DFT results

Crystal	Case	Functional	Remark	Result
(100) silicon with a 2×1 dimer reconstruction and every dimer atom singly H-terminated	etch step (*O)(*Si)(*SiH)SiH + HCl(g) → (*O)(*SiH)SiHCl + *SiH (HCl breaking the Si-Si back bond; O inserted in one of its back bonds), computational cell spanning 1.18 nm² in the surface plane	transition-state theory on HSE06-D3(BJ)//r2SCAN+rVV10 with a ωB97M-V cluster correction	r2SCAN+rVV10 missed its lab check on barriers	log₁₀[r(1 Torr, 25 °C)/s⁻¹] for reaction from the gas phase (r per free site) -20.9; log₁₀[r(1 Torr, 250 °C)/s⁻¹] for reaction from the gas phase (r per free site) -10.7; log₁₀[r(1 Torr, 600 °C)/s⁻¹] for reaction from the gas phase (r per free site) -5.2; log10 of the rate constant in s⁻¹ for reaction from the adsorbed state at 25 °C -14.4; log10 of the rate constant in s⁻¹ for reaction from the adsorbed state at 250 °C -3.2
OH-terminated α-cristobalite SiO2(101), 4.9 single SiOH/nm²	reaction O-SiPh(OMe)2* + H2O → O-Si(OH)(OMe)2* + C6H6 (co-reactant's ligand exchange; following O-H* + SiPh(OMe)3 → O-SiPh(OMe)2* + MeOH; the grafted Si is bonded to one O of the surface), cell cross-section 1.63 nm² parallel to the surface	transition-state theory on r2SCAN+rVV10	this method missed its lab check on barriers	log10 of the gas-surface reaction rate in s⁻¹ per free site at a reactant gas pressure of 1 Torr and 100 °C -15.4; log10 of the gas-surface reaction rate in s⁻¹ per free site at a reactant gas pressure of 1 Torr and 200 °C -11.8; log10 of the gas-surface reaction rate in s⁻¹ per free site at a reactant gas pressure of 1 Torr and 300 °C -9.4; log10 of the gas-surface reaction rate in s⁻¹ per free site at a reactant gas pressure of 1 Torr and 400 °C -7.8; log10 of the rate constant in s⁻¹ from the adsorbed state at 100 °C -13.5; log10 of the rate constant in s⁻¹ from the adsorbed state at 200 °C -8.0
Si0.5Ge0.5(100)(2×1)-H with all dimer atoms singly H-terminated	reaction Si-H* + SiH2Cl2 → Si-SiH2Cl* + HCl (ligand exchange on a hydrogen-ended surface), cell cross-section 1.22 nm² parallel to the surface	transition-state theory on rev-vdW-DF2//r2SCAN+rVV10	not checked against measurements; one random arrangement of the alloy	log10 of the gas-surface reaction rate in s⁻¹ per free site at a reactant gas pressure of 1 Torr and 100 °C -17.8; log10 of the gas-surface reaction rate in s⁻¹ per free site at a reactant gas pressure of 1 Torr and 200 °C -13.6; log10 of the gas-surface reaction rate in s⁻¹ per free site at a reactant gas pressure of 1 Torr and 300 °C -10.9; log10 of the gas-surface reaction rate in s⁻¹ per free site at a reactant gas pressure of 1 Torr and 400 °C -8.9; log10 of the rate constant in s⁻¹ from the adsorbed state at 100 °C -9.7; log10 of the rate constant in s⁻¹ from the adsorbed state at 200 °C -4.9